Calculated properties

We ran PBEsol+D3(BJ) on C₁₀F₈ in P2₁/c, no. 14 (at 1 GPa) and found that its calculated band gap is 2.9 eV.